DFT results

Task: estimate the r2SCAN+rVV10 result for chalcopyrite copper aluminum ditelluride (at 600 kelvin).
Answer: lattice contribution to the thermal conductivity 4.7 W/(m·K), κL (isotopically pure) 4.7 W/(m·K), lattice thermal conductivity including grain-boundary scattering (100 nm grains) 2.5 W/(m·K), phonon thermal diffusivity 3.1 mm²/s, CV per unit volume 1.51 MJ/(m³ K) and specific-heat-weighted anharmonic phonon linewidth in percent of frequency 3.0

Q: What does DFT (r2SCAN) give for MgS₃Zn₂ [No. 44] (at 300 kelvin)?
A: The lattice contribution to the thermal conductivity is 17 W/(m·K), the κL (isotopically pure) is 18 W/(m·K), the lattice thermal conductivity including grain-boundary scattering (100 nm grains) is 6.6 W/(m·K), the phonon thermal diffusivity is 9.5 mm²/s, the CV per unit volume is 1.80 MJ/(m³ K) and the specific-heat-weighted anharmonic phonon linewidth in percent of frequency is 1.4.

Task: estimate the r2SCAN+U result for MgFeF5 [P21/c] (at 300 K).
Answer: lattice contribution to the thermal conductivity 2.3 W/(m·K), κL (isotopically pure) 2.3 W/(m·K), lattice thermal conductivity including grain-boundary scattering (100 nm grains) 2.1 W/(m·K), phonon thermal diffusivity 0.83 mm²/s, CV per unit volume 2.81 MJ/(m³ K) and specific-heat-weighted anharmonic phonon linewidth in percent of frequency 4.6

Q: What does DFT (r2SCAN) give for Mg2CdO3 [P-3m1] (at 300 K)?
A: The κL along a is 12 W/(m·K), the phonon thermal conductivity along b is 12 W/(m·K) and the κL along c is 7.9 W/(m·K).